Calculated properties

[HSE06 on r2SCAN geometries (VASP)] SiC in P63mc, no. 186, B on Si's site at the single Shockley stacking fault (3,1) on (0001), 4H polytype, Zhdanov numbers counted towards the Si face, charge -1 (remark: not checked against measurements; uncertain by about 0.005 eV from the potential step across the fault): segregation energy (on the site nearest the fault plane, negative if bound, from the bulk's hexagonal site, from the side of the polar fault on which the guest's energy is lower) = -0.012 eV, segregation energy (on the lowest site near the fault, negative if bound, from the bulk's hexagonal site, from the side of the polar fault on which the guest's energy is lower) = -0.056 eV